First-principles data

cubic ordered Rb0.25Li0.75I (Pm-3m)
functional: LDA
remark: doubtful: it includes the strain energy of another functional's geometry
energy of mixing from RbI and LiI in the Fm-3m structure: 163.0 meV/atom

tetragonal ordered Rb0.5Li0.5I (P4/mmm)
functional: PET-OMAD-S (machine-learned potential)
remark: doubtful: the cell and its end members may not have kept one structure
energy of mixing from RbI and LiI in the Fm-3m structure: 150.9 meV/atom